First-principles data

crystal  case  method  remark  Ni 2p3/2 CLS in the initial-state approximation, relative to Ni bonded to 4 C in an isolated Ni(CO)<sub>4</sub> molecule [eV]
α-cristobalite SiO<sub>2</sub>(101) with 4.9 Q³ silanols/nm²  Ni atom (in C5H5Ni; bonded to 5 C, and to O of the surface) of the adsorbed product of the step O-H* + NiCp2 → O-Ni(C5H5)* + CpH, coverage 0.61 per nm²  r²SCAN ΔSCF on r²SCAN+rVV10 geometries  not checked against measurements; the product may have lower forms; about the mean of a spin-split line; functionals disagree widely; less sure for a transition metal in a compound  -0.75